DFT results

Crystal, Symmetry, Case, Theory, Remark, "Mean threshold displacement energy for any lasting damage, over 6 random directions [eV]", "Average threshold displacement energy for a Frenkel pair (not necessarily of the PKA), 6 randomly chosen directions [eV]"
MgO, Fm-3m, "recoiling Mg atom, bonded to 6 O, 184-atom cell at 0 K", r²SCAN molecular dynamics, this method missed its lab check in oxides, 68.1, 68.1